Calculated properties

| Crystal | Symmetry | Functional | Result |
|---|---|---|---|
| monoclinic GeSSe2Sn2 | Cm | PBEsol | shear modulus (Hill average) 26.66 GPa; Young's modulus (Hill average) 66.76 GPa; highest zone-centre vibration of the computed cell 218.1 cm⁻¹; energy of mixing from Sn2GeSe3 and Sn2GeS3 in the P3m1 structure 4.482 meV/atom; Poisson's ratio (Hill average) 0.252; longitudinal speed of sound in a polycrystal 3.738 km/s |
| triclinic AlPS2Te2 | P1 | PET-OMAD-S (machine-learned potential) | shear modulus (Hill average) 10.78 GPa; Young's modulus (Hill average) 27.30 GPa; highest zone-centre vibration of the computed cell 487.6 cm⁻¹; Poisson's ratio (Hill average) 0.266; longitudinal speed of sound in a polycrystal 2.977 km/s; transverse speed of sound in a polycrystal 1.680 km/s |